First-principles data

trigonal AuAlTe2 [P3m1], -2.4% biaxial strain in the (0001) plane | optB88-vdW | DOS within ~0.2 eV of EF 0.271 states/eV per atom | average Fermi velocity 2.754 10⁵ m/s | strain-induced change in total energy 6.411 meV/atom | avg. in-plane stress (+ = tension) -1.151 GPa
orthorhombic silver selenide (Ag2Se) [Cmce], on the lattice of Ag2Te | DFT (PBEsol) | DOS within ~0.2 eV of EF 0.082 states/eV per atom
rhombohedral ZnZrH6 [R-3m], at 5 GPa | revPBE (remark: doubtful) | DOS within ~0.2 eV of EF 0.048 states/eV per atom
monoclinic SnPdSe4 [P2/m] | r2SCAN+rVV10 | DOS within ~0.2 eV of EF 0.207 states/eV per atom
orthorhombic CrGa4 [Immm] | WC (remark: not the ground state) | DOS within ~0.2 eV of EF 0.477 states/eV per atom | spin polarisation in the vicinity of the Fermi level 2.98 % | largest atomic spin magnetic moment 3.526 μB
L21 VFe2Si, on the lattice of MnFe2Si | DFT-LDA | DOS within ~0.2 eV of EF 0.893 states/eV per atom | average Fermi velocity 1.744 10⁵ m/s | spin polarisation in the vicinity of the Fermi level 75.94 % | largest atomic spin magnetic moment 0.423 μB
rhombohedral Hf2Si3C4Ge [R3m] | r2SCAN meta-GGA | DOS within ~0.2 eV of EF 0.158 states/eV per atom
trigonal barium disilicide, -4.5% biaxial strain in the (0001) plane, other dimensions held | r2SCAN meta-GGA | DOS within ~0.2 eV of EF 0.278 states/eV per atom | average Fermi velocity 5.864 10⁵ m/s | strain-induced change in total energy 57.34 meV/atom | avg. in-plane stress (+ = tension) -8.862 GPa
rhombohedral Li4AgInSn2 [R-3m], -1.5% uniaxial strain along [11-20] | DFT-LDA | DOS within ~0.2 eV of EF 0.327 states/eV per atom
CuBi2TiO6 [P4mm] | DFT-LDA | DOS within ~0.2 eV of EF 0.306 states/eV per atom | spin polarisation in the vicinity of the Fermi level -82.82 % | largest atomic spin magnetic moment 0.564 μB
rhombohedral PtNi3Si4 [R3], at 12 GPa | DFT-LDA | DOS within ~0.2 eV of EF 0.341 states/eV per atom
tetragonal LaMnCrGe2 [I-4m2] | DFT (PBE) (remark: not the ground state) | DOS within ~0.2 eV of EF 0.930 states/eV per atom | spin polarisation in the vicinity of the Fermi level -37.24 % | largest atomic spin magnetic moment 2.592 μB
cubic TiCo [Pm-3m], +0.75% biaxial strain in the (001) plane | DFT-LDA | DOS within ~0.2 eV of EF 1.385 states/eV per atom | average Fermi velocity 3.116 10⁵ m/s | largest atomic spin magnetic moment 0.000 μB
α-gallium | DFT (PBE) | DOS within ~0.2 eV of EF 0.225 states/eV per atom
orthorhombic In2B3Sb5 [Fmm2], at 0.5 GPa | DFT-LDA | DOS within ~0.2 eV of EF 0.413 states/eV per atom
tetragonal SrTi2SnS6 [P4/mmm] | DFT (PBE) | DOS within ~0.2 eV of EF 0.276 states/eV per atom
CuGaAl [Fmmm], +3% biaxial strain in the (001) plane, other dimensions held | DFT (PBEsol) | DOS within ~0.2 eV of EF 0.356 states/eV per atom | strain-induced change in total energy 17.57 meV/atom | avg. in-plane stress (+ = tension) 6.006 GPa
monoclinic TaNb2VC2 [Cm] | DFT (PBE) | DOS within ~0.2 eV of EF 0.375 states/eV per atom
orthorhombic CoAgSn2 [Pmn2_1], on the lattice of CoAgGe2 | AM05 | DOS within ~0.2 eV of EF 0.329 states/eV per atom
trigonal Mn2Sb2Te5 [P-3m1], +4.5% shear strain between [1-100] and [0001] | DFT-LDA | DOS within ~0.2 eV of EF 0.170 states/eV per atom | spin polarisation in the vicinity of the Fermi level 19.80 % | largest atomic spin magnetic moment 4.616 μB
tetragonal PbTiO2Te [I4mm], at 20 GPa | DFT (PBE) | DOS within ~0.2 eV of EF 0.282 states/eV per atom
delta2-molybdenum mononitride | LDA (VWN) | DOS within ~0.2 eV of EF 0.485 states/eV per atom | average Fermi velocity 6.871 10⁵ m/s
rhombohedral PbSiCSn [R3m] | DFT-LDA | DOS within ~0.2 eV of EF 0.352 states/eV per atom | average Fermi velocity 8.205 10⁵ m/s
orthorhombic LiLaPbP2 [Pmmm], -1.5% biaxial strain in the (001) plane | vdW-DF-cx | DOS within ~0.2 eV of EF 0.286 states/eV per atom | avg. in-plane stress (+ = tension) -2.380 GPa